Crystal & Symmetry & System & Theory & Remark & Result \\
\hline
isolated system of one neutral helium atom and one neutral zinc atom & - & lowest electronic state found, relative to the separate atoms & scalar-relativistic MP2 & not checked against measurements & V(r = 0.6 Å) 80.08 eV; V(r = 0.7 Å) 49.04 eV; V(r = 0.8 Å) 30.44 eV; V(r = 0.9 Å) 19.23 eV; V(r = 1 Å) 12.48 eV; V(r = 1.1 Å) 8.371 eV \\
monolayer h-BN & - & etch step F2(g) → F (near the surface, with no covalent bond to it) + F (on 1 B) (F2 breaking its F-F bond), 1.35 nm² cell & rev-vdW-DF2//r²SCAN+rVV10 & not checked against measurements; a spin crossing wasn't calculated & forward barrier from the adsorbed state 0.18 eV; barrier height relative to the separated reactants -0.20 eV; effective activation energy E$_a$,eff (greatest rise from any state to any later state) 0.18 eV \\
baddeleyite-type HfO$_2$ & - & interstitial O (O$_\text{i}$), net spin 1 μB at charge +1 and 0 μB at charge 0 & HSE & such energies were too low in their lab check & E$_{em}$^vert (e⁻ capture, initial q = +1) 3.00 eV \\
gaseous SH(OMe) & - & name: hydrido(methoxo)sulfur & ωB97M-V//ωB97X-D3(BJ) & - & energy change on structural relaxation of the cation after vertical ionization -0.76 eV \\
the reaction SiF2N(CH3)2* → SiFN(CH3)2* + F* on Si-terminated tetragonal MoSi2(112) & - & - & harmonic transition-state theory on r²SCAN+rVV10//rev-vdW-DF2 & the same calculation in rev-vdW-DF2 missed its lab check on barriers; the surface itself rearranges & log10 k$_b$ (s⁻¹ per site, unit coverages) at 300 °C 7.8 \\
a 6-atom Ru cluster on bare TiC(100) & - & lowest form found, unreacted with the surface & GGA-PBEsol & the same calculation in r2SCAN+rVV10 missed its lab check & island binding energy per atom with respect to well-separated adatoms (> 0 if bound) 1.27 eV; detachment energy of one atom to an isolated adatom 2.38 eV; energy per atom relative to the bulk metal 1.24 eV; per-atom atomization energy of the supported cluster, to free atoms and the bare surface 6.53 eV; E$_{frag}$ (4 + 2 atoms, fragments adsorbed) 2.16 eV \\
gaseous Al(CH3CH(CH3)O)I2 & - & - & PBE0-D3(BJ) & - & molecular dipole moment 1.52 D; HOMO energy level -7.75 eV; computed HOMO–LUMO energy gap 6.35 eV; ZPVE 264.1 kJ/mol; S°(298 K) 446 J/(mol K) \\
freestanding ZrO$_2$ membrane with (101) faces and 8 cation layers, derived from the polar oIII polymorph (Pca2_1) & - & polar axis c, bare & HSE06 on r²SCAN+rVV10 geometries & not checked against measurements; it may have no barrier to the lower form; only metastable; the k-mesh can miss a band edge & ionization potential of the positively poled surface 5.50 eV; ionization potential (IP) of the negative polar face 7.33 eV; EA (positive polar face) 1.89 eV; χ (P⁻ surface) 3.73 eV; computed bandgap energy (counting any surface states) 3.60 eV \\
adsorbed Al(CH$_3$CH(CH$_2$)CH$_3$)(CH$_3$O) on the Al-terminated (110) facet of Al$_3$Ta & - & - & optB88-vdW//rev-vdW-DF2 & the same calculation in rev-vdW-DF2 missed its lab check & formation energy taking Al(s), CH$_4$(g), H$_2$O(g) and H$_2$(g) as the reference states 1.08 eV \\
SiH$_3$N(CH$_3$)$_2$* → N(CH$_3$)$_2$* + SiH$_3$* step on the Si-terminated ZrSi$_2$(021) slab (bulk axes ordered c < a < b) & - & - & rev-vdW-DF2 & not checked against measurements & reaction energy at infinite separation of the adsorbed species -1.13 eV \\
titanium at the coincidence-lattice interface of molybdenum (110) with the oxygen-terminated (0001) face of α-quartz SiO$_2$ & - & substituting on the most compressed Mo site, one solute atom per 1.19 nm², matched at 17:6 surface cells, rotated by 4.7°, SiO2 strained by -0.9% and -4.3% & r²SCAN & not checked against measurements; an idealized interface, with no sites tried inside the SiO2; the partner has distorted & solute segregation energy, referenced to a substitutional site in bulk Mo (negative values favour segregation) -0.88 eV \\
Hf$_{0.5}$Zr$_{0.5}$O$_2$:Si (Pca2₁, Si on 6.25% of cation sites) & - & (111) film at -2% biaxial strain, one quasi-random Hf15Zr15Si2O64 cell, single domain, axis 1 the long one and 3 along the polarization as counted from fluorite & r²SCAN+rVV10 & not checked against measurements & effective piezoelectric coefficient d$_{33}$,f of a clamped film along the film normal -11.97 pm/V \\
(2,4-dimethylpentadienyl)(ethylcyclopentadienyl)ruthenium adsorbed on bare Co(0001) & - & coverage 0.68 per nm², reacted: split into RuC14H19 (on Co) and H (on Co), 1 Ru-C and 1 C-H bonds opened & r²SCAN+rVV10 & this method missed its lab check; other products may be lower & E$_{ads}$ for reactive adsorption from the gas phase (negative if exothermic) -2.45 eV \\
Si(100)-(2×1):H with one H on each dimer atom & - & etch step (*Si)2(*SiH)SiH + HF(g) → (*Si)2SiHF + *SiH2 (HF breaking the Si-Si dimer bond), 1.18 nm² cell & transition-state theory on RPBE//r²SCAN+rVV10 & r2SCAN+rVV10 missed its lab check on barriers & log10 r (r in s⁻¹ per free site) from the gas phase at 1 Torr, 25 °C -22.0; log10 r (r in s⁻¹ per free site) from the gas phase at 1 Torr, 250 °C -11.1; log10 r (r in s⁻¹ per free site) from the gas phase at 1 Torr, 600 °C -5.2 \\
amorphous oxide with a metal composition of In:Ga:Zn = 2:1:3 & - & In atom (bonded to 6 O; 3.88 Å from the defect) at an O vacancy holding two H (charge +2; as one H on metal and a hydroxyl; the missing O was bonded to 1 In and 3 Zn; nearest metals Zn at 1.7 Å, Zn at 2.2 Å, Zn at 2.2 Å, In at 2.5 Å and Zn at 3.0 Å) & HSE06 on r²SCAN geometries & such values missed their lab check, which had only other elements; a learned potential made the glass & indium-115 quadrupolar coupling C_Q 310 MHz \\
SiH3(NMe2) adsorbed on fluorinated rutile TiO2(110), with 5.2 terminal F and 5.2 bridging F per nm² & - & coverage 0.87 per nm², intact & r²SCAN+rVV10 & the gap nearly closes, so it's sensitive to the cell and method; the surface is metastable, as it has a lower form; at best metastable, as a reacted form is lower in r2SCAN+rVV10 & net QTAIM charge of the adsorbate 0.47 e; vacuum level shift upon adsorption -1.44 eV; absolute value of the Hirshfeld magnetic moment on the adsorbate 0.42 μ_B \\
one palladium atom on an unsupported 1H-MoS$_2$ monolayer with two neighbouring columns of sulfur removed & - & where it lands & r²SCAN+rVV10 & - & atoms-in-molecules (AIM) charge on Pd -0.12 e; Hirshfeld magnetic moment of Pd 0.00 μ_B; total magnetisation 0 μ_B; shortest Pd–Mo interatomic distance 2.61 Å \\
polar orthorhombic (Pca21) ZrO2 with Te on 3.12% of the cation sites & - & stress-free, one quasi-random Zr31TeO64 cell, uniform polarization reversal through the tetragonal structure & HSE06 on r²SCAN+rVV10 geometries & not checked against measurements & energy barrier for polarization reversal 52.4 meV per formula unit \\
alpha-Al$_2$O$_3$ & - & complex of a Ge atom occupying an Al lattice site and an Al vacancy (Ge$_\text{Al}$–V$_\text{Al}$), charge 0, spin 1, about C1 symmetry, nucleus: Al with 6 O at 1.82 to 2.00 Å, 1.93 Å from the atom with the most spin & DD-PBE0 on HSE06 geometries & the ground state is unsure; the isotropic part lacks core polarization & isotropic ²⁷Al HFCC -12.2 MHz; ²⁷Al anisotropic hyperfine constant b (A∥ = a + 2b) 0.68 MHz \\
a-In$_2$O$_3$ & - & O atom (bonded to 4 In; 3.93 Å from the defect) at an O vacancy holding two H (charge +2; as one H on metal and a hydroxyl; the missing O was bonded to 4 In; nearest metals In at 2.0 Å, In at 2.3 Å, In at 2.4 Å, In at 3.0 Å and In at 3.7 Å) & r²SCAN & such values missed their lab check; a learned potential made the glass & electric quadrupole coupling constant C_Q of the O-17 nucleus 2.69 MHz; η$_Q$ 0.33 \\
Ge at the bcc Mo Σ13 (431)[$\bar{1}$11] symmetric tilt boundary & - & one solute atom per 1.01 nm² & r²SCAN & not checked against measurements & segregation energy to the free surface, referenced to a substitutional solute in bulk Mo, most favourable site on either fracture surface (negative favours segregation) -2.09 eV \\
gaseous HOI⁺ & - & doublet, cation of: hypoiodous acid & ωB97X-D3(BJ) & - & zero-point vibrational energy (ZPVE) 0.344 eV \\
N3≡Ga• dangling bond near the SiO$_2$/GaN polar-face interfaces & - & 0.7 Å into the GaN from interface 1, the Ga face, (0001), of GaN against SiO2, total charge 0, reaction: among the atoms of Ga• + HCl, a step that breaks O-H and forms Ga-Cl & r²SCAN & one path at one site in one model; not checked against measurements & ΔE$_{IS}$ vs. DB⁰ + HCl(g) -0.37 eV; reaction energy ΔE$_r$ with non-interacting reactants and non-interacting products 0.69 eV \\
reaction SiH* → H* + Si* on Ru/Si-terminated CsCl-type RuSi(110) & - & - & harmonic transition-state theory on rev-vdW-DF2 & this method missed its lab check on barriers & log₁₀ of the forward rate constant k$_f$ (s⁻¹) at 200 °C 9.6; log₁₀ of the forward rate constant k$_f$ (s⁻¹) at 300 °C 10.3; log₁₀ of the forward rate constant k$_f$ (s⁻¹) at 400 °C 10.8; log10 k$_b$ (s⁻¹ per site, unit coverages) at 300 °C 11.2 \\
gaseous IrF(CO)⁺ & - & doublet, cation of: carbonylfluoroiridium & ωB97X-D3(BJ) & - & Hirshfeld charge on Ir 0.78 e; Hirshfeld charge on F -0.07 e; Hirshfeld partial charge on the carbonyl (CO) ligand 0.29 e; Ir Hirshfeld spin population 0.89; F Hirshfeld spin population 0.12; Hirshfeld spin population on the carbonyl ligand -0.01 \\
Cu & No. 225 & O-S pair (interstitial O and S on Cu's site), 108-site supercell & RPBE on rescaled r²SCAN geometries & not checked against measurements; only an order of magnitude, with no vibrational entropy & log10 of the equilibrium association constant K = [XY]/([X][Y]) in dilute solution at 100 °C (pair and free-solute concentrations per host atom) 4.4; log10 of the equilibrium association constant K = [XY]/([X][Y]) in dilute solution at 400 °C (pair and free-solute concentrations per host atom) 2.9 \\
a-InGaZnO$_4$ & - & O atom (bonded to 1 In, 2 Ga and 1 Zn; 3.62 Å from the defect) at interstitial H (charge +1; as a hydroxyl; nearest metals Ga at 2.3 Å, Zn at 2.6 Å, In at 2.8 Å, In at 2.9 Å and In at 3.0 Å) & LAK on r²SCAN geometries & such values missed their lab check; a learned potential made the glass; includes a lasting rearrangement of the glass; the sign means little, as η is near 1 & electric quadrupole coupling constant C_Q of the O-17 nucleus 2.42 MHz \\
Si–Si bond rupture in aqueous medium with F⁻ as the etching species (silicon represented by the cluster Si(OH)$_2$F–SiH$_3$) & - & 3 further explicit waters, etchant at 1 mol/L, associative path & ωB97M-V/SMD//B3LYP-D4 & this method missed its lab check & Gibbs free energy of the reactant complex relative to the separated reactants at 25 °C 14.8 kJ/mol; G(TS1) − G(separated reactants) for Si–F formation at 25 °C 19.9 kJ/mol; Gibbs energy change from the separated reactants to the first intermediate (adduct) at 25 °C -1.5 kJ/mol; Gibbs free energy of TS2 (Si–Si bond cleavage) relative to the separated reactants at 25 °C 49.0 kJ/mol; ΔG(IM2) relative to isolated reactants (bond cleaved, new group on central atom, T = 25 °C) 26.6 kJ/mol; ΔG$_{PC}$ relative to isolated reactants (T = 25 °C) -114.7 kJ/mol \\
a single O adatom on bare GaN(10-10) & - & - & r²SCAN+rVV10 & not checked against measurements & adatom adsorption energy, E$_{ads}$ = E(slab+atom) − E(slab) − E(atom) -3.268 eV \\
amorphous SiO2 with 4.1 OH per nm² & - & reaction O-H* + SiH(NMe2)3 → O-Si(NMe2)3* + H2 (first ligand exchange), 1.45 nm² cell & r²SCAN+rVV10 & one patch of a glass that a learned potential made & highest occupied level of the slab relative to the vacuum level before the reaction -8.14 eV; pre-reaction slab LUMO (vs. vacuum) -1.94 eV; outward dipole change Δμ per cell (TS − initial surface) 0.55 e Å \\
PbNb$_3$S$_6$ & No. 193 & r2SCAN structure & r²SCAN + Boltzmann transport with a constant mean free path & not checked against measurements & transverse ordinary magnetoresistance Δρ/ρ$_0$ (three-axis mean, B × mean free path = 100 T·nm) 0.92 %; transverse ordinary magnetoresistance Δρ/ρ$_0$ (three-axis mean, B × mean free path = 1000 T·nm) 30 %; longitudinal orbital MR ratio [ρ(B) − ρ(0)]/ρ(0) at Bℓ = 100 T nm, three-axis mean 0.18 %; longitudinal orbital MR ratio [ρ(B) − ρ(0)]/ρ(0) at Bℓ = 1000 T nm, three-axis mean 0.93 % \\
gas-phase ligand exchange Mo(CH2CHCH2)Cp(CO)2 + SiH2Cl2 → MoCpCl(CO)2 + SiH2ClCH2CHCH2 & - & - & r²SCAN-D4//ωB97X-D3(BJ) & not checked against measurements & reaction enthalpy ΔH$_r$ (298 K) 105.5 kJ/mol \\